First-principles data

Compound; Case; Theory; Remark; Rice-Wang embrittlement energy per solute atom, signed negative for embrittlers and positive for cohesion enhancers, solute not redistributed after cleavage [eV]
Zr solute at the (10-12)[1-210] symmetrical tilt grain boundary in hcp Ru; one impurity atom per 0.69 nm²; DFT-PBEsol; only its sign in r2SCAN was checked against measurements; -0.21